First-principles data

1. tetragonal NaLiCl2 (P4/mmm, tetragonal): PBE ΔH_mix relative to LiCl (Fm-3m) and NaCl (Fm-3m) 38.01 meV per atom